Relaxed structures from a DFT study of these cases:
- a Si dangling bond (backed by two C and one N) with added NH2 near the interface of nitrided SiO2 on 4H-SiC(11-20)
- a Si dangling bond (backed by two C and one N) near the interface of nitrided SiO2 on 4H-SiC(11-20)

They can include metastable forms and reference structures, such as a clean host or a free molecule. Learned potentials proposed many of the starting structures, and made any amorphous part.

A periodic cell (C68H5N13O60Si107, charge +2), relaxed in r2SCAN:
253
Lattice="10.6618 0 0 0 10.0772 0 0.2082 1.0451 27.3764" pbc="T T T"
Si 2.644 0.167 0.568
C 2.735 2.126 0.55
Si 0.958 2.876 0.616
Si 8.028 0.397 0.701
Si 9.956 5.381 0.657
Si 0.943 7.834 0.749
Si 6.207 7.812 0.685
C 6.312 9.687 0.686
Si 6.279 2.852 0.76
N 0.882 4.636 0.845
Si 4.597 5.284 0.755
N 1.018 9.598 0.849
N 7.861 2.147 0.903
N 6.22 4.603 0.888
N 4.635 7.034 0.902
N 10.02 7.13 0.892
C 0.051 2.124 2.125
C 8.945 4.665 2.116
C 7.212 7.169 2.142
C 3.625 9.655 2.12
C 8.969 9.697 2.148
Si 0.081 0.237 2.151
Si 5.384 0.263 2.174
C 5.357 2.144 2.234
Si 3.588 2.742 2.181
Si 8.918 2.776 2.158
C 3.592 4.639 2.209
Si 1.825 5.269 2.184
Si 7.172 5.283 2.178
C 1.882 7.149 2.212
Si 3.653 7.75 2.186
Si 8.988 7.796 2.16
Si 2.729 0.216 3.689
Si 8.078 0.247 3.713
C 2.703 2.114 3.717
C 8.072 2.148 3.742
Si 0.921 2.75 3.708
Si 6.272 2.767 3.748
C 0.944 4.641 3.741
Si 4.496 5.272 3.745
Si 9.823 5.28 3.709
C 9.837 7.179 3.741
Si 0.966 7.789 3.737
Si 6.307 7.797 3.71
C 0.947 9.681 3.735
C 6.292 9.688 3.718
C 6.295 4.659 3.75
C 4.524 7.171 3.758
Si 0.068 0.238 5.268
Si 5.403 0.239 5.255
C 0.056 2.13 5.268
C 5.389 2.133 5.281
Si 3.598 2.75 5.264
Si 8.936 2.763 5.28
C 3.613 4.638 5.283
C 8.947 4.649 5.267
Si 1.825 5.271 5.275
Si 7.163 5.284 5.279
C 1.847 7.166 5.283
C 7.179 7.175 5.268
Si 3.628 7.795 5.275
Si 8.958 7.8 5.271
C 3.619 9.683 5.26
C 8.948 9.686 5.271
C 2.721 2.13 6.815
C 8.054 2.136 6.824
Si 0.934 2.757 6.814
Si 6.266 2.762 6.819
C 0.947 4.643 6.82
C 6.281 4.649 6.822
Si 4.492 5.277 6.821
Si 9.825 5.281 6.812
C 4.507 7.17 6.826
C 9.838 7.172 6.817
Si 0.958 7.796 6.814
Si 6.288 7.801 6.803
C 0.949 9.682 6.824
C 6.279 9.687 6.808
Si 2.729 10.316 6.804
Si 8.063 10.321 6.809
C 7.172 7.174 8.345
Si 5.394 10.322 8.347
C 5.384 2.136 8.353
C 10.716 2.131 8.355
Si 3.598 2.76 8.367
Si 8.93 2.76 8.37
C 3.61 4.647 8.36
C 8.942 4.646 8.355
Si 1.824 5.278 8.361
Si 7.158 5.284 8.361
C 1.841 7.17 8.353
Si 3.62 7.799 8.363
Si 8.953 7.8 8.354
C 3.611 9.687 8.359
C 8.944 9.686 8.356
Si 0.064 10.317 8.368
C 2.714 2.134 9.912
C 8.045 2.137 9.91
Si 0.926 2.755 9.908
Si 6.261 2.765 9.899
C 0.939 4.643 9.895
C 6.275 4.652 9.897
Si 4.492 5.282 9.904
Si 9.816 5.277 9.906
C 4.51 7.176 9.906
C 9.839 7.171 9.889
Si 0.96 7.796 9.895
Si 6.29 7.804 9.888
C 0.947 9.683 9.923
C 6.278 9.69 9.882
Si 2.728 10.316 9.912
Si 8.061 10.322 9.904
C 5.383 2.149 11.427
C 10.705 2.13 11.436
C 8.924 4.643 11.445
C 3.616 4.655 11.436
Si 1.826 5.268 11.438
Si 7.144 5.287 11.448
C 1.849 7.172 11.414
C 7.176 7.183 11.418
Si 8.965 7.804 11.433
C 8.94 9.694 11.443
Si 5.402 10.325 11.425
Si 8.917 2.748 11.475
Si 3.589 2.764 11.469
Si 3.632 7.799 11.459
C 3.612 9.695 11.459
Si 10.721 10.31 11.483
C 2.667 2.143 13.038
Si 0.889 2.72 13.015
Si 6.255 2.771 13.001
C 0.927 4.625 12.976
C 6.263 4.662 13.017
Si 4.476 5.289 13.01
Si 9.836 5.288 12.969
C 4.551 7.172 13.019
C 9.885 7.175 12.956
Si 0.994 7.789 12.98
Si 6.318 7.802 12.989
C 6.294 9.697 12.961
Si 2.705 10.334 13.015
Si 8.072 10.308 13.027
C 8.029 2.134 13.053
C 0.95 9.674 13.075
N 2.009 7.102 14.235
N 10.574 1.998 14.303
N 5.217 2.135 14.26
N 3.481 4.619 14.31
N 7.323 7.141 14.277
Si 1.873 5.37 14.424
N 9.013 9.584 14.352
Si 5.341 10.448 14.394
Si 3.637 2.867 14.492
C 8.995 4.681 14.545
Si 7.238 5.381 14.474
Si 3.583 7.813 14.497
Si 8.935 7.822 14.451
C 3.642 9.68 14.49
Si 9.015 2.787 14.572
Si 10.612 10.328 14.574
H 3.135 10.035 15.399
O 6.315 10.078 15.611
O 0.909 5.151 15.732
O 9.655 7.121 15.745
O 6.447 4.918 15.8
Si 9.973 5.507 15.934
O 4.168 7.271 15.904
O 3.132 2.502 16.006
N 8.457 2.316 16.089
O 0.445 9.888 16.079
H 8.489 1.367 16.426
H 7.898 2.911 16.679
O 4.131 4.654 17.109
Si 5.714 5.004 17.227
Si 6.331 9.955 17.2
Si 3.289 3.312 17.433
O 9.499 5.079 17.411
Si 4.595 7.521 17.448
O 5.089 9.042 17.63
O 7.752 9.339 17.592
Si 0.531 9.947 17.727
O 6.283 1.334 17.836
O 5.814 6.509 17.784
O 0.386 1.415 18.126
O 1.842 3.576 18.058
O 6.396 3.913 18.196
O 1.952 9.395 18.26
O 3.373 7.265 18.463
O 4.154 2.524 18.562
O 10.059 9.124 18.554
Si 5.762 2.529 18.758
Si 0.9 2.654 19.008
Si 9.835 5.013 18.996
Si 8.512 9.272 19.02
O 0.406 6.018 19.32
Si 2.725 8.461 19.346
O 10.259 3.513 19.417
O 7.87 8.015 19.8
O 8.574 5.48 19.905
O 8.251 10.592 19.932
O 3.945 9.245 20.051
O 1.775 2.172 20.27
O 6.284 2.33 20.252
O 1.757 7.89 20.506
Si 0.638 6.761 20.748
Si 8.406 6.852 20.776
Si 7.193 1.19 20.971
O 9.878 7.375 21.239
O 6.135 10.12 21.439
Si 4.55 9.75 21.458
Si 2.342 1.821 21.726
O 3.733 1.02 21.779
O 1.03 5.681 21.894
O 7.44 6.614 22.038
O 8.044 1.934 22.133
O 1.178 0.953 22.459
O 4.29 8.579 22.543
O 2.656 3.144 22.613
O 9.677 4.088 22.633
O 6.997 4.198 22.945
Si 8.321 3.257 23.035
Si 0.178 5.122 23.155
Si 6.827 5.774 23.293
O 5.294 6.289 23.564
Si 4.943 7.869 23.831
O 10.179 6.334 23.97
O 6.397 8.522 24.043
Si 1.031 10.822 24.052
Si 2.319 3.367 24.175
O 1.198 4.51 24.243
O 10.145 10.697 24.433
O 1.915 9.563 24.512
O 8.591 2.776 24.57
O 7.68 5.969 24.672
O 1.666 2.03 24.815
O 8.896 8.241 25.042
O 7.569 10.51 25.03
O 3.606 3.731 25.074
Si 9.093 6.639 25.097
O 4.028 8.208 25.142
Si 8.908 1.319 25.179
Si 7.441 8.918 25.177
Si 2.863 9.156 25.747
Si 4.056 3.988 26.59
O 9.532 6.109 26.574
O 6.917 8.381 26.612
O 3.404 10.476 26.606
O 9.194 1.311 26.774
O 5.606 3.467 26.82
H 0.414 3.599 26.768
O 4.118 5.614 26.835
O 1.906 8.356 26.79
H 5.989 11.074 27.165

A periodic cell (C68H5N13O60Si107, charge +2), relaxed in r2SCAN:
253
Lattice="10.6618 0 0 0 10.0772 0 0.2082 1.0451 27.3764" pbc="T T T"
C 2.723 2.136 0.548
Si 2.634 0.175 0.569
Si 0.946 2.883 0.61
Si 8.018 0.406 0.702
Si 9.944 5.395 0.654
Si 0.934 7.848 0.749
Si 6.197 7.823 0.686
C 6.302 9.697 0.687
Si 6.266 2.862 0.758
N 0.869 4.646 0.846
Si 4.585 5.296 0.753
N 1.007 9.609 0.845
N 7.849 2.158 0.902
N 6.207 4.613 0.889
N 4.624 7.045 0.901
N 10.01 7.142 0.891
C 0.04 2.134 2.123
C 8.935 4.675 2.114
C 7.203 7.18 2.142
C 3.617 9.666 2.118
C 8.961 9.708 2.148
Si 0.075 0.245 2.152
Si 5.377 0.271 2.179
C 5.347 2.154 2.234
Si 3.577 2.75 2.176
Si 8.909 2.785 2.155
C 3.582 4.647 2.208
Si 1.817 5.282 2.18
Si 7.163 5.296 2.176
C 1.873 7.16 2.211
Si 3.645 7.761 2.188
Si 8.979 7.808 2.161
Si 2.725 0.224 3.693
Si 8.074 0.255 3.717
C 2.697 2.123 3.717
C 8.065 2.157 3.742
Si 0.915 2.757 3.701
Si 6.267 2.774 3.744
C 0.936 4.648 3.74
C 6.288 4.667 3.749
Si 4.49 5.282 3.742
Si 9.818 5.292 3.704
C 9.831 7.189 3.74
Si 0.962 7.8 3.74
Si 6.302 7.806 3.714
C 0.94 9.691 3.733
C 6.287 9.697 3.718
C 4.519 7.18 3.757
Si 0.07 0.244 5.273
Si 5.403 0.246 5.261
C 0.056 2.137 5.269
C 5.387 2.139 5.282
Si 3.597 2.756 5.26
Si 8.936 2.769 5.274
C 3.611 4.645 5.282
C 8.947 4.656 5.266
Si 1.825 5.279 5.27
Si 7.163 5.292 5.274
C 1.846 7.173 5.28
C 7.179 7.182 5.266
Si 3.629 7.803 5.28
Si 8.958 7.808 5.275
C 3.618 9.69 5.258
C 8.949 9.694 5.27
C 2.727 2.135 6.816
C 8.059 2.141 6.825
Si 0.941 2.762 6.808
Si 6.272 2.767 6.814
C 0.953 4.648 6.819
C 6.287 4.653 6.821
Si 4.498 5.282 6.816
Si 9.832 5.286 6.806
C 4.513 7.175 6.823
C 9.844 7.177 6.814
Si 0.964 7.802 6.819
Si 6.294 7.806 6.809
C 0.955 9.688 6.823
C 6.285 9.691 6.807
Si 2.736 10.32 6.81
Si 8.068 10.326 6.815
C 1.853 7.172 8.35
C 7.183 7.176 8.343
C 0.067 2.134 8.356
C 5.396 2.139 8.354
Si 3.61 2.762 8.362
Si 8.944 2.763 8.364
C 3.623 4.649 8.358
C 8.955 4.649 8.354
Si 1.837 5.28 8.356
Si 7.17 5.286 8.355
Si 3.633 7.802 8.368
Si 8.964 7.802 8.358
C 3.623 9.689 8.357
C 8.957 9.688 8.355
Si 0.077 10.32 8.374
Si 5.405 10.324 8.352
C 2.733 2.135 9.912
C 8.063 2.137 9.911
Si 0.946 2.755 9.903
Si 6.279 2.766 9.894
C 0.959 4.643 9.894
C 6.294 4.652 9.895
Si 4.51 5.281 9.898
Si 9.836 5.276 9.9
C 4.527 7.176 9.903
C 9.857 7.171 9.885
Si 0.977 7.796 9.9
Si 6.307 7.803 9.892
C 0.965 9.683 9.921
C 6.296 9.689 9.88
Si 2.745 10.317 9.917
Si 8.075 10.323 9.909
C 5.408 2.147 11.426
C 10.729 2.128 11.435
C 8.948 4.642 11.443
C 3.643 4.655 11.435
Si 1.851 5.265 11.434
Si 7.168 5.284 11.443
C 1.872 7.169 11.413
C 7.198 7.18 11.416
Si 8.986 7.801 11.435
C 8.964 9.691 11.441
Si 5.422 10.325 11.428
Si 8.942 2.748 11.47
Si 3.612 2.763 11.465
Si 3.655 7.797 11.462
C 3.634 9.693 11.458
Si 10.743 10.31 11.487
C 2.694 2.141 13.037
Si 0.918 2.717 13.011
Si 6.281 2.767 12.995
C 0.955 4.623 12.975
C 6.291 4.659 13.015
Si 4.502 5.285 13.007
Si 9.864 5.283 12.964
C 4.576 7.169 13.019
C 9.912 7.172 12.953
Si 1.02 7.786 12.983
Si 6.342 7.799 12.99
C 6.32 9.693 12.959
Si 2.731 10.334 13.018
Si 8.094 10.309 13.03
C 8.058 2.132 13.052
C 0.975 9.67 13.074
N 2.038 7.098 14.233
N 10.605 1.994 14.304
N 5.248 2.132 14.259
N 3.513 4.617 14.31
N 7.35 7.137 14.276
N 9.041 9.579 14.347
Si 1.904 5.364 14.421
Si 5.367 10.447 14.394
Si 3.665 2.866 14.486
C 9.024 4.678 14.542
Si 7.265 5.376 14.472
Si 3.611 7.812 14.499
Si 8.961 7.816 14.451
C 3.669 9.678 14.49
Si 9.047 2.783 14.567
Si 10.639 10.326 14.574
H 3.165 10.032 15.4
O 6.343 10.069 15.606
O 0.939 5.148 15.73
O 9.684 7.117 15.742
O 6.475 4.914 15.8
Si 10.002 5.502 15.932
O 4.192 7.276 15.909
O 3.158 2.501 16.001
N 8.494 2.314 16.088
O 0.462 9.883 16.081
H 8.567 1.377 16.448
H 7.87 2.881 16.64
O 4.154 4.654 17.108
Si 5.737 5.004 17.225
Si 6.362 9.958 17.196
Si 3.312 3.31 17.427
O 9.524 5.081 17.408
Si 4.623 7.524 17.452
O 5.124 9.044 17.637
O 7.785 9.348 17.589
Si 0.551 9.945 17.729
O 6.31 1.341 17.822
O 5.839 6.508 17.782
O 0.402 1.415 18.122
O 1.864 3.573 18.053
O 6.418 3.913 18.195
O 1.973 9.394 18.256
O 3.402 7.271 18.469
O 4.175 2.519 18.555
O 10.083 9.124 18.564
Si 5.783 2.528 18.752
Si 0.92 2.653 19.003
Si 9.854 5.014 18.995
Si 8.533 9.272 19.023
O 0.424 6.021 19.322
Si 2.745 8.465 19.348
O 10.282 3.514 19.415
O 7.882 8.013 19.791
O 8.592 5.479 19.903
O 8.266 10.587 19.94
O 3.958 9.259 20.053
O 6.299 2.325 20.247
O 1.792 2.167 20.265
O 1.773 7.893 20.505
Si 0.651 6.768 20.747
Si 8.418 6.852 20.771
Si 7.205 1.189 20.974
O 9.888 7.38 21.234
O 6.145 10.124 21.448
Si 4.559 9.759 21.464
Si 2.348 1.824 21.727
O 3.741 1.028 21.791
O 1.038 5.69 21.898
O 7.447 6.618 22.031
O 8.053 1.94 22.134
O 1.18 0.958 22.458
O 4.29 8.585 22.543
O 2.652 3.152 22.611
O 9.678 4.101 22.633
O 6.997 4.204 22.939
Si 8.323 3.267 23.034
Si 0.179 5.133 23.156
Si 6.828 5.781 23.286
O 5.296 6.296 23.559
Si 4.94 7.874 23.833
O 10.181 6.347 23.97
O 6.393 8.529 24.047
Si 1.028 10.829 24.051
Si 2.315 3.374 24.173
O 1.196 4.517 24.245
O 10.142 10.708 24.433
O 1.909 9.568 24.513
O 8.59 2.787 24.57
O 7.68 5.976 24.665
O 1.665 2.037 24.813
O 8.892 8.251 25.042
O 7.566 10.52 25.028
O 3.602 3.74 25.07
Si 9.09 6.649 25.094
O 4.021 8.212 25.142
Si 8.904 1.33 25.178
Si 7.437 8.928 25.179
Si 2.857 9.162 25.749
Si 4.044 3.998 26.589
O 9.524 6.119 26.572
O 6.913 8.392 26.614
O 3.396 10.483 26.607
O 9.185 1.323 26.774
O 5.594 3.479 26.818
H 0.4 3.615 26.762
O 4.105 5.625 26.834
O 1.898 8.363 26.792
H 5.977 11.086 27.168

A periodic cell (C68H5N13O60Si107, charge +2), relaxed in r2SCAN:
253
Lattice="10.6618 0 0 0 10.0772 0 0.2082 1.0451 27.3764" pbc="T T T"
C 2.709 2.152 0.549
Si 2.621 0.19 0.574
Si 0.933 2.899 0.613
Si 8.005 0.423 0.707
Si 9.932 5.412 0.659
Si 6.184 7.84 0.691
C 6.289 9.713 0.691
Si 6.253 2.878 0.761
Si 4.57 5.313 0.755
Si 0.921 7.865 0.753
N 0.993 9.626 0.847
N 7.836 2.174 0.905
N 6.192 4.629 0.893
N 0.856 4.662 0.85
N 4.611 7.061 0.903
N 9.996 7.159 0.894
C 0.027 2.151 2.126
C 8.922 4.691 2.117
C 7.19 7.197 2.146
C 3.604 9.683 2.121
Si 0.063 0.261 2.156
Si 5.364 0.287 2.184
C 5.334 2.17 2.238
Si 3.565 2.767 2.179
Si 8.896 2.802 2.159
C 3.569 4.664 2.212
Si 1.804 5.3 2.184
Si 7.15 5.313 2.179
C 1.859 7.177 2.214
Si 3.632 7.778 2.193
Si 8.966 7.825 2.165
C 8.948 9.725 2.151
Si 2.713 0.241 3.698
Si 8.062 0.272 3.721
C 2.685 2.14 3.72
C 8.053 2.174 3.746
Si 0.903 2.774 3.704
Si 6.255 2.791 3.748
C 0.923 4.665 3.743
Si 4.479 5.299 3.744
Si 9.806 5.309 3.707
C 9.819 7.206 3.743
Si 0.949 7.818 3.744
Si 6.29 7.823 3.72
C 0.927 9.709 3.736
C 6.274 9.714 3.721
C 6.275 4.683 3.753
C 4.506 7.197 3.76
Si 0.058 0.262 5.277
Si 5.391 0.263 5.266
C 0.045 2.154 5.272
C 5.375 2.156 5.286
Si 3.587 2.773 5.262
Si 8.927 2.785 5.277
C 3.599 4.662 5.285
C 8.935 4.672 5.269
Si 1.815 5.296 5.272
Si 7.152 5.309 5.276
C 1.834 7.19 5.283
C 7.168 7.199 5.269
Si 3.617 7.82 5.285
Si 8.946 7.825 5.279
C 3.606 9.707 5.26
C 8.937 9.711 5.273
Si 2.724 0.261 6.814
Si 8.056 0.266 6.818
C 2.716 2.152 6.819
C 8.048 2.158 6.829
Si 0.933 2.779 6.81
Si 6.263 2.784 6.817
C 0.942 4.665 6.821
C 6.276 4.67 6.823
Si 4.49 5.299 6.817
Si 9.823 5.302 6.807
C 4.502 7.192 6.825
C 9.834 7.194 6.816
Si 0.952 7.819 6.822
Si 6.282 7.823 6.812
C 0.944 9.705 6.825
C 6.275 9.708 6.809
C 7.174 7.193 8.344
C 5.387 2.156 8.357
C 10.72 2.151 8.36
Si 3.604 2.779 8.362
Si 8.937 2.78 8.367
C 3.614 4.667 8.359
C 8.946 4.665 8.355
Si 1.831 5.297 8.355
Si 7.164 5.302 8.356
C 1.844 7.19 8.351
Si 3.623 7.82 8.37
Si 8.953 7.819 8.359
C 3.613 9.707 8.358
C 8.948 9.705 8.357
Si 0.066 10.338 8.377
Si 5.394 10.342 8.354
C 2.726 2.152 9.914
C 8.055 2.153 9.917
Si 0.941 2.773 9.903
Si 6.273 2.783 9.894
C 0.952 4.661 9.895
C 6.286 4.669 9.897
Si 4.505 5.299 9.897
Si 9.831 5.291 9.898
C 4.519 7.194 9.903
C 9.849 7.187 9.885
Si 0.967 7.814 9.901
Si 6.298 7.819 9.893
C 0.956 9.702 9.922
C 6.287 9.705 9.881
Si 2.736 10.336 9.919
Si 8.065 10.34 9.909
C 10.724 2.146 11.442
C 5.403 2.163 11.428
C 3.638 4.673 11.434
C 8.942 4.657 11.443
Si 1.848 5.284 11.43
Si 7.163 5.299 11.442
C 1.865 7.189 11.413
C 7.192 7.196 11.416
Si 8.978 7.817 11.434
C 8.957 9.707 11.441
Si 5.414 10.342 11.426
Si 3.61 2.782 11.461
Si 8.937 2.765 11.474
Si 3.649 7.816 11.461
C 3.625 9.71 11.459
Si 10.735 10.328 11.491
C 9.909 7.186 12.949
C 2.697 2.16 13.036
Si 0.924 2.74 13.008
Si 6.271 2.785 12.994
C 0.955 4.644 12.972
C 6.286 4.674 13.018
Si 4.498 5.302 13.005
Si 9.864 5.298 12.957
C 4.57 7.185 13.017
Si 1.015 7.807 12.985
Si 6.337 7.812 12.988
C 6.311 9.706 12.957
Si 8.083 10.32 13.031
Si 2.724 10.354 13.02
C 8.048 2.146 13.066
C 0.965 9.692 13.079
N 2.032 7.118 14.234
N 10.62 2.027 14.315
N 5.249 2.151 14.269
N 3.51 4.636 14.31
N 7.345 7.149 14.275
N 9.04 9.58 14.33
Si 1.903 5.383 14.419
Si 8.955 7.822 14.45
Si 5.362 10.462 14.391
Si 3.663 2.885 14.486
C 9.024 4.693 14.536
Si 7.259 5.388 14.477
Si 3.606 7.83 14.494
C 3.663 9.697 14.489
Si 9.05 2.789 14.555
Si 10.621 10.354 14.588
H 3.161 10.05 15.401
O 6.35 10.086 15.595
O 0.937 5.163 15.728
O 9.678 7.129 15.745
O 6.469 4.934 15.809
Si 10.001 5.515 15.928
O 4.191 7.295 15.901
N 8.545 2.169 16.05
O 3.147 2.519 15.997
O 0.458 9.899 16.086
H 7.602 2.267 16.391
H 9.204 2.164 16.82
O 4.146 4.669 17.112
Si 5.729 5.03 17.234
Si 6.366 9.976 17.186
Si 3.31 3.321 17.425
O 9.536 5.074 17.405
Si 4.611 7.562 17.444
O 5.1 9.088 17.617
O 7.75 9.316 17.607
Si 0.525 9.97 17.733
O 6.329 1.38 17.787
O 5.819 6.54 17.786
O 0.348 1.452 18.103
O 1.862 3.575 18.059
O 6.397 3.95 18.222
O 1.951 9.454 18.286
O 3.375 7.316 18.447
O 4.175 2.515 18.54
O 10.064 9.141 18.566
Si 5.782 2.546 18.743
Si 0.913 2.664 19.009
Si 9.854 5.033 18.997
Si 8.513 9.277 19.028
O 0.421 6.041 19.322
Si 2.732 8.498 19.349
O 10.281 3.533 19.424
O 7.873 8.027 19.818
O 8.59 5.497 19.901
O 8.251 10.601 19.934
O 3.957 9.272 20.056
O 6.283 2.321 20.239
O 1.78 2.148 20.261
O 1.767 7.912 20.507
Si 0.648 6.784 20.751
Si 8.415 6.861 20.784
Si 7.194 1.197 20.975
O 9.886 7.391 21.242
Si 4.552 9.766 21.471
O 6.138 10.133 21.46
Si 2.334 1.824 21.731
O 3.729 1.032 21.801
O 1.033 5.702 21.899
O 7.446 6.62 22.043
O 8.045 1.954 22.128
O 1.165 0.962 22.461
O 4.282 8.589 22.547
O 2.634 3.158 22.606
O 9.667 4.115 22.63
O 6.986 4.21 22.946
Si 8.315 3.277 23.033
Si 10.831 5.146 23.156
Si 6.819 5.787 23.296
O 5.287 6.304 23.566
Si 4.93 7.882 23.84
O 10.171 6.357 23.971
O 6.383 8.537 24.052
Si 1.018 10.836 24.057
Si 2.305 3.384 24.172
O 1.185 4.527 24.243
O 10.133 10.714 24.442
O 1.903 9.578 24.516
O 8.586 2.795 24.567
O 7.671 5.981 24.674
O 1.656 2.047 24.812
O 8.88 8.26 25.044
O 7.556 10.531 25.027
O 3.591 3.753 25.07
Si 9.081 6.659 25.098
O 4.012 8.223 25.148
Si 8.894 1.34 25.182
Si 7.427 8.94 25.183
Si 2.847 9.175 25.755
Si 4.03 4.013 26.59
O 9.516 6.132 26.576
O 6.903 8.408 26.619
O 3.385 10.498 26.611
O 9.17 1.339 26.778
O 5.581 3.495 26.82
H 0.387 3.634 26.764
O 4.092 5.64 26.836
O 1.885 8.378 26.796
H 5.963 11.103 27.172
